{"formula": "hydroxylated monoclinic ZrO2(-111) with 4.5 bridging OH nm⁻²", "case": "reaction Ru(tmm)(CO)3 → Ru(tmm)(CO)2* + CO (Ru(tmm)(CO)3 = tricarbonyl(trimethylenemethane)ruthenium) at a full inhibitor layer of aniline (bound by aniline + OH* → C6H6N* + H2O; 2.3 per nm²), less one molecule per cell,, 1.33 nm² supercell", "xc": "r2SCAN+rVV10", "remark": "an unconfirmed saddle", "Bader charge of the reacting O atom at the transition state [e]": -1.22, "Bader charge of the reacting Ru atom at the transition state [e]": 0.90, "Bader charge of the reacting C atom at the transition state [e]": 1.18}
{"formula": "wurtzite AlN alloyed with Mg and Zr at 8.33% and 8.33% of the cation sites, respectively", "case": "(0001) film, +1% epitaxial strain, one Al40Mg4Zr4N48 SQS supercell, single-domain state", "xc": "PBEsol", "remark": "not checked against measurements", "elastic constant C11 [GPa]": 316, "elastic constant C12 [GPa]": 127, "elastic constant C13 [GPa]": 113, "elastic constant C33 [GPa]": 249, "elastic constant C44 [GPa]": 103}